When GdTlSe2 [R-3m] is calculated with PBEsol+SOC (remark: doubtful), the largest spin moment on one atom is 6.724 μB and the largest orbital moment on one atom, in size is 0.055 μB.
We ran HSE06+D3 on a nanosheet of ZrSe2I2 [C2/m] (thickness of 4 layers) and found that its ionization energy is 6.29 eV.